- orthorhombic SrZn2O3 (Cmc2_1): r2SCAN minimum matching area on GaN(0001) within 2% lattice mismatch 219 Å², lattice mismatch strain with the GaN(0001) substrate at the best simple match 5.2 %
- fergusonite lutetium niobate: r2SCAN minimum matching area on GaN(0001) within 2% lattice mismatch 123 Å², lattice mismatch strain with the GaN(0001) substrate at the best simple match 9.2 %
- TiMo7 (P4/mmm): r2SCAN minimum matching area on GaN(0001) within 2% lattice mismatch 140 Å², lattice mismatch strain with the GaN(0001) substrate at the best simple match 12.4 %
- TiMo (Cmmm): r2SCAN minimum matching area on GaN(0001) within 2% lattice mismatch 88 Å², lattice mismatch strain with the GaN(0001) substrate at the best simple match 12.7 %